formula	space group	method	result
olivine-type lithium magnesium orthophosphate	-	hybrid DFT (HSE06)	calculated min. direct gap 7.60 eV
rhombohedral gadolinium yttrium oxide Gd3YO6	R-3, #148	hybrid DFT (HSE06)	calculated min. direct gap 5.52 eV; mass per unit volume 7.01 g/cc; energy relative to the most stable decomposition products 13 meV/atom
CuCdGaS3	Cm	HSE06+D3	calculated min. direct gap 1.55 eV; calculated Eg (with SOC) 1.55 eV; mass per unit volume 4.70 g/cc; energy relative to the most stable decomposition products 28 meV/atom
orthorhombic BiTa2O6F	Imma, #74	hybrid DFT (HSE06)	calculated min. direct gap 3.81 eV; calculated Eg (with SOC) 3.28 eV
Mg4Te3Se	Pmn21	hybrid DFT (HSE06)	calculated min. direct gap 3.27 eV; calculated Eg (with SOC) 3.02 eV
tetragonal ordered AlSb0.5P0.5	I-42d, #122	hybrid DFT (HSE06)	calculated min. direct gap 1.80 eV
sillenite Bi12GeO20	-	hybrid DFT (HSE06)	calculated min. direct gap 3.97 eV
P2-NaCoO2	P63/mmc	r2SCANh	calculated min. direct gap 3.34 eV; mass per unit volume 5.12 g/cc; energy relative to the most stable decomposition products 13 meV/atom
6H-BaTcO3	P63/mmc, #194	hybrid DFT (HSE06)	calculated min. direct gap 3.00 eV
orthorhombic strontium zinc oxide SrZn2O3	Immm, #71	hybrid DFT (HSE06)	calculated min. direct gap 3.65 eV
As2TeS2	C2	hybrid DFT (HSE06)	calculated min. direct gap 1.76 eV
orthorhombic diantimony tritelluride (Sb2Te3)	Pnma, #62	hybrid DFT (HSE06)	calculated min. direct gap 0.96 eV
BaW2O6	C2/m	hybrid DFT (HSE06)	calculated min. direct gap 2.60 eV; mass per unit volume 7.35 g/cc; energy relative to the most stable decomposition products 56 meV/atom
Ag2InBO4	I-4	hybrid DFT (HSE06)	calculated min. direct gap 1.76 eV
orthorhombic barium zinc oxide Ba2ZnO3	Pnma, #62	hybrid DFT (HSE06)	calculated min. direct gap 4.02 eV
orthorhombic magnesium aluminum hydride MgAlH5	C2221, #20	hybrid DFT (HSE06)	calculated min. direct gap 4.62 eV
monoclinic In5As3S3	Cm, #8	hybrid DFT (HSE06)	calculated min. direct gap 1.50 eV
trigonal BaMg2Bi2 intermetallic	P-3m1, #164	hybrid DFT (HSE06)	calculated min. direct gap 1.06 eV
triclinic strontium selenide Sr2Se3	P-1, #2	hybrid DFT (HSE06)	calculated min. direct gap 1.89 eV
BaSbO2Cl	Cmcm	hybrid DFT (HSE06)	calculated min. direct gap 3.99 eV
BaGd2O4	Pnma	hybrid DFT (HSE06)	calculated min. direct gap 4.70 eV; calculated Eg (with SOC) 4.68 eV; mass per unit volume 7.58 g/cc; energy relative to the most stable decomposition products -18 meV/atom
monoclinic sodium tin oxide Na4SnO3	Cc, #9	hybrid DFT (HSE06)	calculated min. direct gap 2.77 eV
CaSbF5	Pbcm	hybrid DFT (HSE06)	calculated min. direct gap 6.26 eV
orthorhombic CaB2C6	Fmm2, #42	DFT (r2SCAN)	calculated min. direct gap 0.74 eV
rhombohedral Bi6TeO12	R-3, #148	hybrid DFT (HSE06)	calculated min. direct gap 3.73 eV
rhombohedral lithium trichlorostannate (LiSnCl3)	R3c, #161	hybrid DFT (HSE06)	calculated min. direct gap 4.74 eV; calculated Eg (with SOC) 4.66 eV
monoclinic Fe(C4H8O2)Cl2·2H2O	P21/c, #14	hybrid DFT (HSE06)	calculated min. direct gap 4.11 eV
trigonal lithium calcium iron fluoride LiCaFeF6	P-31c, #163	r2SCANh	calculated min. direct gap 4.59 eV; mass per unit volume 3.27 g/cc; energy relative to the most stable decomposition products -5 meV/atom
cubic barium lithium hydride (LiBaH3)	Pm-3m, #221	hybrid DFT (HSE06)	calculated min. direct gap 3.65 eV
cubic strontium silicofluoride (SrSiF6)	Fm-3m, #225	hybrid DFT (HSE06)	calculated min. direct gap 9.31 eV
ilmenite-type magnesium metastannate	R-3, #148	hybrid DFT (HSE06)	calculated min. direct gap 4.73 eV
orthorhombic sodium nickel vanadium fluoride Na2NiVF7	Imma, #74	r2SCAN+U	calculated min. direct gap 1.80 eV